* CsCl-type NiAl Σ3 (112)[1-10] symmetric tilt boundary with Co replacing Ni, boundary loaded with 2.49 solute atoms per nm²: PBEsol + Landauer transport (remark: the same calculation in r2SCAN missed its lab check on pure metals' clean boundaries; the solute hardly binds there; the solute's site lies off the boundary plane; what a magnetic solute adds depends strongly on the functional; the functionals differ on the solute's moment; may not be converged; its magnetic state is unsure) specific resistance of one spin channel alone (spin up) 0.709 fΩ m², specific resistance of one spin channel alone (spin down) 0.709 fΩ m²
* Al2O3 (space group R-3c), brittle cleavage parallel to the (10-11) crystallographic plane, α-Al2O3 structure type, two oxygen-terminated surfaces, bulk layer spacing 0.44 Å at the cut: HSE06 on r2SCAN geometries (remark: not checked against measurements) relaxed work of separation (both faces together, in the 1×1 cell) 4.54 J/m²
* amorphous InGaZnO4 network, one H2 molecule, at the bottleneck of one simulation cell, centered 1.51 Å from the nearest atom of the unperturbed glass, shortest guest–host contact H···O 1.86 Å: PBE0-D3(BJ) on r2SCAN+rVV10 geometries (remark: not checked against measurements; a learned potential made the glass; bonds of the glass change; for the intact gas, which may also react with the glass; the gas reacts beyond the saddle) barrier to permeation (highest point of the easiest path through the glass, relative to the free gas) 1.73 eV, barrier to diffusion (highest point of the easiest path through the glass, relative to the lowest site) 1.73 eV
* MgO, osmium atom occupying a magnesium lattice site, ground-state structure at each charge state q: r²SCAN (remark: not checked against measurements) relaxation volume (charge 0) 2.2 Å³, slope of the formation energy with tensile biaxial strain in the (001) plane (charge 0) -32 meV/%, slope of the formation energy with tensile strain under uniaxial stress along [110] (charge 0) -15 meV/%
* reaction CH2CC(O)CHCCC* + O* → CHCC(O)CHCCC* + OH* on the Ir(211) surface: rev-vdW-DF2 (remark: a much lower path may exist) C-H distance in the transition state (breaking bond) 1.37 Å, H-O distance in the transition state (forming bond) 1.25 Å, magnitude of the transition state's imaginary frequency (rigid slab) 1293 cm-1, net Bader charge on the adsorbate in the transition state -1.74 e, zero-point correction to the forward barrier -0.17 eV
* gaseous Si(GeH3)F3, name: trifluoro(germyl)silane: B2GP-PLYP-D3(BJ)//ωB97X-D3(BJ) (remark: not checked against measurements) adiabatic ionization energy 10.34 eV, adiabatic electron affinity -0.01 eV, anion vertical detachment energy 1.64 eV
* SrPd4B (space group Pnma), DFT-r2SCAN optimised structure, b_0 < a_0 < c_0: PBEsol + Boltzmann transport with a constant mean free path (remark: the same calculation in r2SCAN missed its lab check; the mean Hall coefficient's sign depends on the scattering that is assumed; so anisotropic that a polycrystal's value can lie far from the mean) ordinary weak-field Hall coefficient at 295 K (negative if electron-like) (field along a) 9.25 ×10⁻¹⁰ m³/C, ordinary weak-field Hall coefficient at 295 K (negative if electron-like) (field along b) -0.909 ×10⁻¹⁰ m³/C, ordinary weak-field Hall coefficient at 295 K (negative if electron-like) (field along c) -6.76 ×10⁻¹⁰ m³/C, ordinary weak-field Hall coefficient at 295 K (negative if electron-like) (averaged over directions) 0.528 ×10⁻¹⁰ m³/C
* gas-phase DI channel e⁻ + TeO2 → 2e⁻ + TeO⁺ + O: B2GP-PLYP-D3(BJ)//ωB97X-D3(BJ) (remark: not checked against measurements) thermochemical threshold energy at 0 K 12.92 eV
* addition OsO4(g) + SiH4(g) → OsH(O)3(SiH3O)(g): ωB97X-D3(BJ) (remark: a species has a lower, rearranged form) reaction entropy at 298 K and 1 bar -109.9 J/(mol K), zero-point contribution to the reaction enthalpy 10.1 kJ/mol
* CHCCCH on Ru(10-15): optB88-vdW//rev-vdW-DF2 (remark: the same calculation in rev-vdW-DF2 missed its lab check) adsorption energy (negative if bound) -4.64 eV, formation energy (against CH4(g) and H2(g)) 4.07 eV
* rutile (TiO2), gallium atom occupying a titanium lattice site, charge 0, spin 1/2, about C1 symmetry, nucleus: Ti with 6 O at 1.84 to 2.14 Å, 2.14 Å from the atom with the most spin: HSE06 principal ⁴⁷Ti hyperfine value (smallest in size) 2.48 MHz, principal ⁴⁷Ti hyperfine value (middle in size) 2.86 MHz, principal ⁴⁷Ti hyperfine value (largest in size) 3.12 MHz, core-polarization part of the isotropic ⁴⁷Ti hyperfine coupling -1.02 MHz
* S on Ti sites of the (011) twin boundary in the C54 polymorph of TiSi2, coverage of 3.53 solute atoms per nm², with c the longest axis and a the shortest: r²SCAN shortest S-Si distance 2.25 Å, shortest S-Ti distance 2.59 Å, Bader charge of the S solute -1.27 e, expansion normal to the boundary, relative to the clean one 0.13 Å
* amorphous In-Ga-Zn-O (In:Ga:Zn = 2:1:2), In atom (bonded to 6 O at 2.08 to 2.31 Å), quenched structure 3, no defects: LAK on r2SCAN geometries (remark: such values missed their lab check, which had only other elements; a learned potential made the glass) quadrupole coupling C_Q of ¹¹⁵In 119 MHz
* gas-phase EI fragmentation pathway SnF3I + e⁻ → SnF2I + F⁺ + 2e⁻: CCSD(T)//ωB97X-D3(BJ) (remark: not checked against measurements) thermochemical threshold energy at 0 K 21.97 eV
* otherwise H-covered 4H-SiC(0001), reaction H(g) + F* → HF(g) (abstraction by a radical) at a surface Si atom, a neighbouring Si bears H, 0.98 nm² cell: r2SCAN+rVV10 H-F distance at the transition state (a bond that the reaction forms) 1.06 Å, Si-F distance at the transition state (a bond that the reaction breaks) 1.89 Å, lower bound on the transition state's imaginary frequency 846 cm-1
* CoSi (space group P213), Si_Co-V_Co pair: RPBE + transition-state theory with r2SCAN vibrations (remark: the same calculation in r2SCAN missed its lab check on diffusion in compounds) log10 of the defect's own diffusion coefficient in cm²/s at 300 °C -27.6